First-principles data

crystal; case; method; remark; A_iso(¹³⁹La) [MHz]; anisotropic HF constant b of ¹³⁹La (defined by A∥ = a + 2b) [MHz]
hexagonal lanthanum(III) oxide; scandium dopant on a lanthanum site, charge +1, spin 1/2, about Cs symmetry, nucleus: La with 7 O at 2.33 to 2.77 Å, 2.77 Å from the atom with the most spin, mean of 2 alike; DD-PBE0 on HSE06 geometries; the isotropic part lacks core polarization; -14.8; -0.80